DFT results

Crystal	Space group	Functional	Average distance between Sb and its 6 nearest neighbours [angstrom]	Average distance between P and its 6 nearest neighbours [angstrom]
monoclinic In₃Au₂Sb₂P₃	Cm	r2SCAN meta-GGA	2.954	2.719